Simulation summary

Formula	Symmetry	System	Theory	Result
ordered TiV2Ta0.5Nb0.5Si4	#38	-1.6% [100] uniaxial strain	PBEsol	distance from tantalum to the furthest atom in its first coordination sphere 3.106 Å; avg. transverse strain ε_T 0.736 %
TaNb3N4	Pmm2	+3% uniaxial strain along [010]	PBE	distance from tantalum to the furthest atom in its first coordination sphere 2.240 Å; avg. transverse strain ε_T -0.511 %
ordered AlTa0.5Nb0.5O4	#8	-4.5% [010] uniaxial strain	PBEsol	distance from tantalum to the furthest atom in its first coordination sphere 2.277 Å; avg. transverse strain ε_T 1.326 %
Ta10Ge3Si3	Fmm2	+1% uniaxial strain along [100]	r²SCAN	distance from tantalum to the furthest atom in its first coordination sphere 3.193 Å; avg. transverse strain ε_T -0.276 %
NaTa3O8	Pmmn	-2.4% uniaxial strain along [010]	PBEsol	distance from tantalum to the furthest atom in its first coordination sphere 2.021 Å; avg. transverse strain ε_T 0.765 %
Ta2NbN3	#44	ε_biax = +2.4% in the (001) plane	r²SCAN	distance from tantalum to the furthest atom in its first coordination sphere 2.202 Å; (001) out-of-plane strain -1.591 %
TaSbO5	#6	ε_biax = -3% in the (001) plane	PBEsol	distance from tantalum to the furthest atom in its first coordination sphere 2.210 Å; (001) out-of-plane strain 0.560 %
Ti3TaSi8	Cm	+1.2% uniaxial strain along [010]	PBEsol	distance from tantalum to the furthest atom in its first coordination sphere 2.858 Å; avg. transverse strain ε_T -0.327 %
Ta2VC3	Immm	-0.75% biaxial strain in the (100) plane	LDA	distance from tantalum to the furthest atom in its first coordination sphere 2.196 Å; (100) out-of-plane strain 0.478 %
Ta2Nb2AsP3	Pmm2	+2.4% uniaxial strain along [100]	r²SCAN	distance from tantalum to the furthest atom in its first coordination sphere 2.607 Å; avg. transverse strain ε_T -0.724 %
Ta2Mo2Co11Ni	Amm2	-2.25% biaxial strain in the (001) plane	PBEsol	distance from tantalum to the furthest atom in its first coordination sphere 2.558 Å; (001) out-of-plane strain 1.866 %
TaW2N3	#38	-	PBEsol	distance from tantalum to the furthest atom in its first coordination sphere 2.209 Å
ScPb2TaO6	#38	-0.5% [001] uniaxial strain	PBEsol	distance from tantalum to the furthest atom in its first coordination sphere 1.960 Å; avg. transverse strain ε_T 0.111 %
Ta5Nb	#10	+2.4% [001] uniaxial strain	PBEsol	distance from tantalum to the furthest atom in its first coordination sphere 3.357 Å; avg. transverse strain ε_T -0.797 %
ScTaO4	#4	ε_biax = +3% in the (100) plane	PBEsol	distance from tantalum to the furthest atom in its first coordination sphere 2.216 Å; (100) out-of-plane strain -2.099 %
ZrTaSi2	Pmmm	-	PBE	distance from tantalum to the furthest atom in its first coordination sphere 2.669 Å
ordered Ta0.5Nb0.5VO5	#6	+1% [010] uniaxial strain	PBE	distance from tantalum to the furthest atom in its first coordination sphere 2.229 Å; avg. transverse strain ε_T -0.311 %
TaVP2	#5	ε_biax = +1% in the (001) plane	r²SCAN	distance from tantalum to the furthest atom in its first coordination sphere 2.542 Å; (001) out-of-plane strain -0.431 %
ordered Ta0.5Nb0.5WMo	#38	-1% [010] uniaxial strain	PBEsol	distance from tantalum to the furthest atom in its first coordination sphere 2.797 Å; avg. transverse strain ε_T 0.323 %
HfTa2Nb3C6	#8	ε_biax = -1.5% in the (100) plane	PBEsol	distance from tantalum to the furthest atom in its first coordination sphere 2.217 Å; (100) out-of-plane strain 1.069 %
Ti2TaCo6Al3	#25	-	PBEsol	distance from tantalum to the furthest atom in its first coordination sphere 2.782 Å
TaNb5N6	#8	ε_biax = +1.5% in the (001) plane	PBE	distance from tantalum to the furthest atom in its first coordination sphere 2.236 Å; (001) out-of-plane strain -0.942 %
ordered Ta0.5Nb0.5As0.5P0.5	#44	+1% [100] uniaxial strain	PBE	distance from tantalum to the furthest atom in its first coordination sphere 2.628 Å; avg. transverse strain ε_T -0.311 %
TaW	#65	-0.75% [001] uniaxial strain	PBE	distance from tantalum to the furthest atom in its first coordination sphere 2.827 Å; avg. transverse strain ε_T 0.290 %
Ta2O5	#65	ε_biax = -2.4% in the (001) plane	PBEsol	distance from tantalum to the furthest atom in its first coordination sphere 2.143 Å; (001) out-of-plane strain 0.267 %
AlTaO4	#12	-0.5% [010] uniaxial strain	PBE	distance from tantalum to the furthest atom in its first coordination sphere 2.296 Å; avg. transverse strain ε_T 0.132 %
TaNb3W4Mo4	Cm	-1.5% uniaxial strain along [100]	PBE	distance from tantalum to the furthest atom in its first coordination sphere 2.833 Å; avg. transverse strain ε_T 0.484 %
ordered Ta0.5Nb0.5WSe4	#25	ε_biax = -2.4% in the (010) plane	r2SCAN+D3(BJ)	distance from tantalum to the furthest atom in its first coordination sphere 2.563 Å; (010) out-of-plane strain 0.894 %
ZrTaNb2N4	#25	-	PBEsol	distance from tantalum to the furthest atom in its first coordination sphere 2.199 Å
ordered Ta0.25Nb0.75P	#25	ε_biax = +1.2% in the (010) plane	r²SCAN	distance from tantalum to the furthest atom in its first coordination sphere 2.549 Å; (010) out-of-plane strain -0.944 %
Ta3Mo2C5	Immm	+1% biaxial strain in the (100) plane	PBE	distance from tantalum to the furthest atom in its first coordination sphere 2.241 Å; (100) out-of-plane strain -0.611 %
ordered Ta0.5Nb0.5N	#51	+0.5% [010] uniaxial strain	r²SCAN	distance from tantalum to the furthest atom in its first coordination sphere 2.217 Å; avg. transverse strain ε_T -0.127 %